{"formula": "Ca2AlTaO6", "sg": "P21/c", "case": "electrons", "xc": "HSE06 + SOC", "highest power factor over relaxation time (300 K) [×10¹⁰ W/(m K² s)]": 8.9, "highest power factor over relaxation time (600 K) [×10¹⁰ W/(m K² s)]": 23, "highest power factor over relaxation time (900 K) [×10¹⁰ W/(m K² s)]": 31}
{"formula": "tetragonal PdNa2H2", "sg": "I4/mmm", "case": "mobile holes (h⁺)", "xc": "HSE06 + SOC", "highest power factor over relaxation time (300 K) [×10¹⁰ W/(m K² s)]": 1.3, "highest power factor over relaxation time (600 K) [×10¹⁰ W/(m K² s)]": 3.7, "highest power factor over relaxation time (900 K) [×10¹⁰ W/(m K² s)]": 6.4}